{"compound": "Co2Ni2Be3P (cobalt nickel beryllium phosphide)", "space_group": "P-4m2", "method": "r2SCAN", "magnetic moment per atom [Bohr magnetons per atom]": 0.0}
{"compound": "europium orthochromite (EuCrO3)", "method": "r2SCAN+U", "magnetic moment per atom [Bohr magnetons per atom]": 0.0}
{"compound": "AgScSe2 (silver scandium selenide)", "space_group": "P212121", "method": "r2SCAN", "magnetic moment per atom [Bohr magnetons per atom]": 0.0}
{"compound": "CaLaAu2Ge2 (calcium lanthanum gold germanide)", "space_group": "P-6m2", "method": "r2SCAN", "magnetic moment per atom [Bohr magnetons per atom]": 0.0}